formula, symmetry, functional, result
Nb3W2Mo, P3m1, DFT (LDA), calculated energy band gap 0.00 eV
ScIn2AlO6, R3, DFT (PBEsol), enthalpy of formation -2.45 eV/atom